First-principles data

| crystal | symmetry | system | functional | remark | ΔE$_f$ [eV] |
|---|---|---|---|---|---|
| Au3 La2 Zn6 | P31m | neutral lanthanum monovacancy ($\mathrm{V_{La}}$), 33-atom cell, from the pure elements | HSE06 | doubtful: it includes the strain energy of another functional's geometry | 3.27 |
| hcp Rh | P63/mmc | neutral Rh interstitial, 36-atom cell, from the pure elements | PET-MAD-S 1.6 (machine-learned potential) | - | 6.69 |
| Al1 Bi2 Ga1 | R3m | neutral hydrogen in an interstitial position ($\mathrm{H_{i}}$), 28-atom cell, from the pure elements | LDA | doubtful: it includes the strain energy of another functional's geometry | 0.73 |
| As4 Ca3 P2 Sr3 | P$\bar{6}$2m | neutral phosphorus antisite on the arsenic site ($\mathrm{P_{As}}$), 36-atom cell, from the pure elements | HSE06 | - | 0.08 |
| B1 Ca1 Ni3 Pd1 | P6/mmm | neutral calcium antisite on the nickel site ($\mathrm{Ca_{Ni}}$), 36-atom cell, from the pure elements | PBEsol | - | 2.22 |
| Ni1 Pt4 V3 | Pmmm | neutral platinum monovacancy ($\mathrm{v_{Pt}}$) (next to 4 Ni, 4 Pt and 4 V), 32-atom cell, from the pure elements | MACE-MPA-0 (machine-learned potential) | - | 2.43 |
| Au1 La5 Ru2 | Fmmm | neutral gold monovacancy ($\mathrm{V_{Au}}$), 32-atom cell, from the pure elements | PET-OMat-S (machine-learned potential) | - | 2.25 |
| Ag1 Cl2 Li1 | I$\bar{4}$2d | neutral lithium antisite on the silver site ($\mathrm{Li_{Ag}}$), 32-atom cell, from the pure elements | HSE06 | doubtful: it includes the strain energy of another functional's geometry | -2.69 |
| Au5 Ba4 Ge3 | Cm | neutral gold antisite on the germanium site ($\mathrm{Au_{Ge}}$) (next to 2 Au and 1 Ge), 36-atom cell, from the pure elements | HSE06 | doubtful: it includes the strain energy of another functional's geometry | 0.14 |
| LaY2ScP4 | P2/m | neutral Sc interstitial, 32-atom cell, from the pure elements | r2SCAN+SOC | - | 1.73 |
| Mo2 Ta3 | R$\bar{3}$m | neutral molybdenum monovacancy ($\mathrm{V_{Mo}}$), 35-atom cell, Ta-rich | r2SCAN+D3(BJ) | - | 3.31 |
| Ba1 Cu1 Sb1 Sn1 | P2$_1$/m | neutral barium monovacancy ($\mathrm{V_{Ba}}$), 32-atom cell, from the pure elements | HSE06 | doubtful: it includes the strain energy of another functional's geometry | 3.54 |
| Co4 Hf3 Si4 | Immm | neutral silicon antisite on the cobalt site ($\mathrm{Si_{Co}}$), 33-atom cell, from the pure elements | PBEsol | - | 0.56 |
| Cd4STe3 | P-4m2 | neutral S-on-Te antisite (site 1 of 2), 32-atom cell, from the pure elements | MACE-MPA-0 (machine-learned potential) | - | -0.16 |
| Cu14 In1 Zn1 | P4/mmm | neutral hydrogen in an interstitial position ($\mathrm{H_{i}}$), 32-atom cell, from the pure elements | GAM | doubtful: it includes the strain energy of another functional's geometry | 0.59 |
| Al1 Sn2 Y1 | P4/mmm | neutral aluminum antisite on the tin site ($\mathrm{Al_{Sn}}$), 32-atom cell, from the pure elements | PBEsol | - | 0.22 |